Simulation summary

V2N [P-31m, trigonal], O_i diffusion
functional: DFT-r2SCAN
remark: not checked against measurements
energy barrier to diffusion parallel to the (001) plane uncorrected for zero-point vibrations: 1.56 eV
ZPE-corrected diffusion barrier in the (001) plane: 1.53 eV

HfB2 [P6/mmm], F migration by the interstitial mechanism
functional: r²SCAN+rVV10 on rescaled r²SCAN geometries
remark: not checked against measurements
energy barrier to diffusion parallel to the (001) plane uncorrected for zero-point vibrations: 1.45 eV
diffusion barrier in the (001) plane with r2SCAN zero-point correction: 1.42 eV